DFT results

Calculations on an O atom (bonded to 1 In, 1 Ga and 1 Zn; 3.30 Å from the defect) at interstitial H (charge +1; as a hydroxyl; nearest metals In at 2.6 Å, Zn at 2.7 Å, In at 2.7 Å, Ga at 2.7 Å and In at 3.0 Å) in non-crystalline In–Ga–Zn oxide with [In]:[Ga]:[Zn] = 2:1:2 with r²SCAN (remark: not checked against measurements; a learned potential made the glass; without the cell's charged background, about 0.2 eV higher per unit of positive charge; with the core hole its sign may differ) yield an initial-state O 1s binding-energy shift (relative to its element's mean in the defect-free film) of -0.09 eV and an initial-state O 1s binding-energy shift (relative to the same atom without the defect) of 0.06 eV.

With r²SCAN, we obtain for an O atom (bonded to 3 Ga; 2.95 Å from the defect) at interstitial H (charge +1; as a hydroxyl; nearest metals Ga at 2.5 Å, Ga at 2.6 Å, Ga at 2.7 Å, Zn at 2.9 Å and Ga at 2.9 Å) in amorphous Ga-Zn oxide (Ga:Zn = 2:1) (remark: not checked against measurements; a learned potential made the glass; includes a lasting rearrangement of the glass; without the cell's charged background, about 0.2 eV higher per unit of positive charge; with the core hole its sign may differ) an initial-state O 1s binding-energy shift (relative to its element's mean in the defect-free film) of 0.65 eV and an initial-state O 1s binding-energy shift (relative to the same atom without the defect) of 0.26 eV.

With r²SCAN, we obtain for an O atom (bonded to 4 Ga; to 3 Ga without the defect; 3.07 Å from the defect) at an O vacancy with one H 2.5 Å away (charge -1; as H on metal; the missing O was bonded to 3 Ga; the metals nearest to the vacant site are Ga at 1.1 Å, Ga at 1.6 Å, Ga at 2.5 Å, Ga at 3.1 Å and Ga at 3.4 Å) in amorphous Ga₂O₃ (remark: not checked against measurements; a learned potential made the glass; metals trap two of the electrons; without the cell's charged background, about 0.2 eV higher per unit of positive charge; with the core hole its sign may differ) an initial-state O 1s binding-energy shift (relative to its element's mean in the defect-free film) of 0.57 eV and an initial-state O 1s binding-energy shift (relative to the same atom without the defect) of 0.48 eV.

Calculations on an O atom (bonded to 2 Ga and 1 Zn; to 3 Ga without the defect; 4.00 Å from the defect) at an O vacancy (charge 0; the missing O was bonded to 1 In, 1 Ga and 1 Zn; nearest metals In at 2.3 Å, Zn at 2.3 Å, Ga at 2.6 Å, Ga at 2.6 Å and Zn at 3.2 Å) in non-crystalline In–Ga–Zn oxide with [In]:[Ga]:[Zn] = 1:4:1 with r²SCAN (remark: not checked against measurements; a learned potential made the glass; it may ionize in a larger cell; includes a lasting rearrangement of the glass; with the core hole its sign may differ) yield an initial-state O 1s binding-energy shift (relative to its element's mean in the defect-free film) of -0.07 eV and an initial-state O 1s binding-energy shift (relative to the same atom without the defect) of -0.14 eV.

With r²SCAN, we obtain for an O atom (neighbours Ga at 1.83 Å (which has 4 O), Zn at 1.96 Å (4 O), Zn at 1.99 Å (4 O), Zn at 2.44 Å (5 O)) in amorphous Ga-Zn-O with Ga:Zn = 1:5 (quenched, defect-free, sample ID 7) (remark: not checked against measurements; a learned potential made the glass) an initial-state O 1s binding-energy shift (relative to its element's mean in the defect-free film) of -0.13 eV.

With r²SCAN, we obtain for an O atom (neighbours Ga at 1.83 Å (which has 4 O), Ga at 1.90 Å (4 O), In at 2.13 Å (6 O)) in amorphous In-Ga oxide (In:Ga = 1:1) (defect-free, quenched sample 6) (remark: not checked against measurements; a learned potential made the glass) an initial-state O 1s binding-energy shift (relative to its element's mean in the defect-free film) of 0.05 eV.

Calculations on an O atom (bonded to 2 Ga; to 3 Ga without the defect; 2.95 Å from the defect) at an O vacancy (charge 0; the missing O was bonded to 1 In and 2 Ga; nearest metals Ga at 1.4 Å, In at 1.7 Å, Ga at 2.6 Å, Ga at 3.5 Å and Ga at 3.5 Å) in amorphous In-Ga-O with In:Ga = 1:5 with r²SCAN (remark: not checked against measurements; a learned potential made the glass; includes a lasting rearrangement of the glass; with the core hole its sign may differ) yield an initial-state O 1s binding-energy shift (relative to its element's mean in the defect-free film) of -0.67 eV and an initial-state O 1s binding-energy shift (relative to the same atom without the defect) of -1.06 eV.

With r²SCAN, we obtain for an O atom (bonded to 3 In and 1 Ga; to 2 In and 1 Ga without the defect; 3.89 Å from the defect) at an O vacancy (charge +2; the missing O was bonded to 3 In and 1 Zn; nearest metals In at 2.3 Å, In at 2.3 Å, Zn at 2.5 Å, In at 2.5 Å and Ga at 3.4 Å) in amorphous In-Ga-Zn oxide (In:Ga:Zn = 3:2:1) (remark: not checked against measurements; a learned potential made the glass; includes a lasting rearrangement of the glass; without the cell's charged background, about 0.2 eV higher per unit of positive charge; with the core hole its sign may differ) an initial-state O 1s binding-energy shift (relative to its element's mean in the defect-free film) of -0.16 eV and an initial-state O 1s binding-energy shift (relative to the same atom without the defect) of -0.01 eV.

With r²SCAN, we obtain for an O atom (bonded to 2 In and 2 Ga; to 3 In and 2 Ga without the defect; 3.27 Å from the defect) at an O vacancy holding two H (charge +2; as one H on metal and a hydroxyl; the missing O was bonded to 2 In and 2 Ga; nearest metals Ga at 1.8 Å, Ga at 1.9 Å, In at 2.7 Å, In at 3.2 Å and Ga at 3.5 Å) in amorphous In-Ga-O with In:Ga = 2:1 (remark: not checked against measurements; a learned potential made the glass; includes a lasting rearrangement of the glass; without the cell's charged background, about 0.2 eV higher per unit of positive charge; with the core hole its sign may differ) an initial-state O 1s binding-energy shift (relative to its element's mean in the defect-free film) of 0.32 eV and an initial-state O 1s binding-energy shift (relative to the same atom without the defect) of 0.20 eV.

With r²SCAN, we obtain for an O atom (bonded to 1 Ga and 2 Zn; 3.36 Å from the defect) at an O vacancy holding one H (charge +1; as H on metal; the missing O was bonded to 2 Ga and 1 Zn; nearest metals Ga at 1.8 Å, Zn at 2.1 Å, Ga at 2.8 Å, Zn at 2.9 Å and Ga at 3.2 Å) in amorphous Ga-Zn-O with Ga:Zn = 1:1 (remark: not checked against measurements; a learned potential made the glass; without the cell's charged background, about 0.2 eV higher per unit of positive charge; with the core hole its sign may differ) an initial-state O 1s binding-energy shift (relative to its element's mean in the defect-free film) of -0.65 eV and an initial-state O 1s binding-energy shift (relative to the same atom without the defect) of 0.09 eV.

With r²SCAN, we obtain for an O atom (bonded to 1 In, 1 Ga and 1 Zn; 2.80 Å from the defect) at an O vacancy with one H 2.6 Å away (charge -1; as H on metal; the missing O was bonded to 1 In, 1 Ga and 1 Zn; the metals nearest to the vacant site are In at 1.5 Å, Ga at 1.6 Å, Ga at 2.6 Å, Ga at 3.5 Å and Ga at 3.6 Å) in amorphous InGaZnO₄ (remark: not checked against measurements; a learned potential made the glass; the structure isn't a minimum in HSE06; metals trap two of the electrons, and in HSE06 such forms are almost never as stable as charge +1; without the cell's charged background, about 0.2 eV higher per unit of positive charge; with the core hole its sign may differ) an initial-state O 1s binding-energy shift (relative to its element's mean in the defect-free film) of -0.45 eV and an initial-state O 1s binding-energy shift (relative to the same atom without the defect) of -0.17 eV.

Calculations on an O atom (bonded to 3 In and 1 Zn; 1.65 Å from the defect) at interstitial H (charge -1; as a hydroxyl; nearest metals In at 2.4 Å, In at 2.5 Å, Zn at 2.6 Å, In at 2.7 Å and In at 2.8 Å) in amorphous In-Zn-O with In:Zn = 2:1 with r²SCAN (remark: not checked against measurements; a learned potential made the glass; it may ionize in a larger cell; metals trap two of the electrons, and in HSE06 such forms are almost never as stable as charge +1; includes a lasting rearrangement of the glass; without the cell's charged background, about 0.2 eV higher per unit of positive charge; with the core hole its sign may differ) yield an initial-state O 1s binding-energy shift (relative to its element's mean in the defect-free film) of 0.01 eV and an initial-state O 1s binding-energy shift (relative to the same atom without the defect) of 0.05 eV.

With r²SCAN, we obtain for an O atom (bonded to 3 Ga; 3.55 Å from the defect) at an O vacancy (charge +2; the missing O was bonded to 3 Ga; nearest metals Ga at 2.2 Å, Ga at 2.3 Å, Ga at 2.4 Å, Ga at 2.9 Å and Ga at 3.3 Å) in amorphous Ga-Zn oxide (Ga:Zn = 5:1) (remark: not checked against measurements; a learned potential made the glass; without the cell's charged background, about 0.2 eV higher per unit of positive charge; with the core hole its sign may differ) an initial-state O 1s binding-energy shift (relative to its element's mean in the defect-free film) of 0.65 eV and an initial-state O 1s binding-energy shift (relative to the same atom without the defect) of 0.14 eV.

Calculations on an O atom (bonded to 1 In, 1 Ga and 2 Zn; to 1 In, 1 Ga and 1 Zn without the defect; 2.92 Å from the defect) at an O vacancy holding two H (charge +2; as one H on metal and a hydroxyl; the missing O was bonded to 2 Ga and 1 Zn; nearest metals Ga at 1.6 Å, Zn at 2.7 Å, Ga at 2.8 Å, Ga at 2.8 Å and Ga at 3.1 Å) in non-crystalline In–Ga–Zn oxide with [In]:[Ga]:[Zn] = 1:2:1 with r²SCAN (remark: not checked against measurements; a learned potential made the glass; without the cell's charged background, about 0.2 eV higher per unit of positive charge; with the core hole its sign may differ) yield an initial-state O 1s binding-energy shift (relative to its element's mean in the defect-free film) of -0.05 eV and an initial-state O 1s binding-energy shift (relative to the same atom without the defect) of 0.58 eV.

With r²SCAN, we obtain for an O atom (bonded to 1 In, 1 Ga and 1 Zn; 2.70 Å from the defect) at an O vacancy holding one H (charge +1; as H on metal; the missing O was bonded to 4 Zn; nearest metals Zn at 1.9 Å, Zn at 1.9 Å, Zn at 1.9 Å, Zn at 2.2 Å and Ga at 3.4 Å) in amorphous In-Ga-Zn oxide (In:Ga:Zn = 5:1:6) (remark: not checked against measurements; a learned potential made the glass; without the cell's charged background, about 0.2 eV higher per unit of positive charge; with the core hole its sign may differ) an initial-state O 1s binding-energy shift (relative to its element's mean in the defect-free film) of -0.26 eV and an initial-state O 1s binding-energy shift (relative to the same atom without the defect) of -0.12 eV.

Calculations on an O atom (bonded to 2 In and 2 Zn; 2.66 Å from the defect) at an O vacancy with one H 3.4 Å away (charge -1; as H on metal; the missing O was bonded to 4 Zn; the metals nearest to the vacant site are In at 1.8 Å, Zn at 1.9 Å, Zn at 1.9 Å, Zn at 2.7 Å and Zn at 3.1 Å) in amorphous In-Zn-O with In:Zn = 1:3 with r²SCAN (remark: not checked against measurements; a learned potential made the glass; it may ionize in a larger cell; metals trap two of the electrons, and in HSE06 such forms are almost never as stable as charge +1; without the cell's charged background, about 0.2 eV higher per unit of positive charge; with the core hole its sign may differ) yield an initial-state O 1s binding-energy shift (relative to its element's mean in the defect-free film) of 0.23 eV and an initial-state O 1s binding-energy shift (relative to the same atom without the defect) of 0.27 eV.

With r²SCAN, we obtain for an O atom (bonded to 1 In, 1 Ga and 2 Zn; 2.51 Å from the defect) at an O vacancy holding one H (charge -1; as H on metal; the missing O was bonded to 1 In, 1 Ga and 2 Zn; nearest metals Zn at 1.6 Å, Zn at 1.8 Å, Ga at 2.2 Å, In at 2.3 Å and Zn at 2.6 Å) in amorphous In-Ga-Zn oxide (In:Ga:Zn = 1:3:6) (remark: not checked against measurements; a learned potential made the glass; it may ionize in a larger cell; metals trap two of the electrons, and in HSE06 such forms are almost never as stable as charge +1; without the cell's charged background, about 0.2 eV higher per unit of positive charge; with the core hole its sign may differ) an initial-state O 1s binding-energy shift (relative to its element's mean in the defect-free film) of -0.45 eV and an initial-state O 1s binding-energy shift (relative to the same atom without the defect) of -0.11 eV.

With r²SCAN, we obtain for an O atom (neighbours Zn at 1.90 Å (which has 2 O), Zn at 1.96 Å (4 O), Zn at 2.03 Å (5 O), Zn at 2.08 Å (4 O); 2.83 Å from the defect) at an O vacancy (charge 0; the missing O was bonded to 1 In and 2 Zn; nearest metals Zn at 1.2 Å, In at 1.8 Å, Zn at 2.5 Å, Zn at 3.3 Å and Zn at 3.3 Å) in non-crystalline In–Ga–Zn oxide with [In]:[Ga]:[Zn] = 2:1:3 (remark: not checked against measurements; a learned potential made the glass; with the core hole its sign may differ) an initial-state O 1s binding-energy shift (relative to its element's mean in the defect-free film) of 0.38 eV and an initial-state O 1s binding-energy shift (relative to the same atom without the defect) of 0.51 eV.

Calculations on an O atom (bonded to 3 In and 1 Ga; 3.12 Å from the defect) at an O vacancy with one H 2.6 Å away (charge -1; as H on metal; the missing O was bonded to 3 In; the metals nearest to the vacant site are In at 1.6 Å, In at 2.2 Å, In at 2.5 Å, In at 2.8 Å and Ga at 3.0 Å) in amorphous In-Ga oxide (In:Ga = 3:1) with r²SCAN (remark: not checked against measurements; a learned potential made the glass; it may ionize in a larger cell; metals trap two of the electrons, and in HSE06 such forms are almost never as stable as charge +1; without the cell's charged background, about 0.2 eV higher per unit of positive charge; with the core hole its sign may differ) yield an initial-state O 1s binding-energy shift (relative to its element's mean in the defect-free film) of 0.16 eV and an initial-state O 1s binding-energy shift (relative to the same atom without the defect) of -0.44 eV.

With r²SCAN, we obtain for an O atom (bonded to 1 In, 1 Ga and 2 Zn; 2.40 Å from the defect) at an O vacancy holding one H (charge -1; as H on metal; the missing O was bonded to 1 In, 1 Ga and 1 Zn; nearest metals Ga at 1.5 Å, In at 1.9 Å, Zn at 2.4 Å, Ga at 3.4 Å and Ga at 3.6 Å) in amorphous In-Ga-Zn oxide (In:Ga:Zn = 2:1:1) (remark: not checked against measurements; a learned potential made the glass; it may ionize in a larger cell; metals trap two of the electrons, and in HSE06 such forms are almost never as stable as charge +1; without the cell's charged background, about 0.2 eV higher per unit of positive charge; with the core hole its sign may differ) an initial-state O 1s binding-energy shift (relative to its element's mean in the defect-free film) of -0.33 eV and an initial-state O 1s binding-energy shift (relative to the same atom without the defect) of -0.24 eV.

Calculations on an O atom (bonded to 1 In and 2 Ga; 3.38 Å from the defect) at an O vacancy (charge +2; the missing O was bonded to 2 Ga; nearest metals Ga at 1.6 Å, Ga at 2.7 Å, Zn at 2.8 Å, Ga at 3.1 Å and In at 3.5 Å) in amorphous In-Ga-Zn oxide (In:Ga:Zn = 1:3:2) with r²SCAN (remark: not checked against measurements; a learned potential made the glass; includes a lasting rearrangement of the glass; without the cell's charged background, about 0.2 eV higher per unit of positive charge; with the core hole its sign may differ) yield an initial-state O 1s binding-energy shift (relative to its element's mean in the defect-free film) of -0.13 eV and an initial-state O 1s binding-energy shift (relative to the same atom without the defect) of -0.13 eV.

With r²SCAN, we obtain for an O atom (bonded to 2 Ga and 1 Zn; 2.91 Å from the defect) at an O vacancy holding one H (charge +1; as H on metal; the missing O was bonded to 1 Ga and 2 Zn; nearest metals Ga at 1.8 Å, Zn at 2.1 Å, Zn at 2.8 Å, Zn at 3.2 Å and Zn at 3.3 Å) in non-crystalline In–Ga–Zn oxide with [In]:[Ga]:[Zn] = 1:1:4 (remark: not checked against measurements; a learned potential made the glass; without the cell's charged background, about 0.2 eV higher per unit of positive charge; with the core hole its sign may differ) an initial-state O 1s binding-energy shift (relative to its element's mean in the defect-free film) of 0.48 eV and an initial-state O 1s binding-energy shift (relative to the same atom without the defect) of 0.20 eV.

With r²SCAN, we obtain for an O atom (bonded to 1 In and 3 Zn; 3.23 Å from the defect) at interstitial H (charge +1; as a hydroxyl; nearest metals Zn at 2.3 Å, Zn at 2.5 Å, In at 2.7 Å, In at 2.7 Å and In at 2.7 Å) in amorphous In-Zn-O with In:Zn = 1:2 (remark: not checked against measurements; a learned potential made the glass; without the cell's charged background, about 0.2 eV higher per unit of positive charge; with the core hole its sign may differ) an initial-state O 1s binding-energy shift (relative to its element's mean in the defect-free film) of -0.12 eV and an initial-state O 1s binding-energy shift (relative to the same atom without the defect) of 0.39 eV.

With r²SCAN, we obtain for an O atom (bonded to 1 In and 2 Ga; 3.67 Å from the defect) at an O vacancy (charge +2; the missing O was bonded to 2 In and 1 Ga; nearest metals In at 2.1 Å, Ga at 2.2 Å, In at 2.5 Å, In at 2.9 Å and In at 3.1 Å) in amorphous In-Ga-O with In:Ga = 1:2 (remark: not checked against measurements; a learned potential made the glass; includes a lasting rearrangement of the glass; without the cell's charged background, about 0.2 eV higher per unit of positive charge; with the core hole its sign may differ) an initial-state O 1s binding-energy shift (relative to its element's mean in the defect-free film) of -0.16 eV and an initial-state O 1s binding-energy shift (relative to the same atom without the defect) of 0.09 eV.